Simulation summary

PBEsol predicts that CaTe2O5 in C2/c has an average distance from the Te site to its 3 nearest neighbors of 1.925 Å.
r2SCAN+D3(BJ) predicts that ZrSn3Te8 in Cm has an average distance from the Te site to its 3 nearest neighbors of 2.947 Å.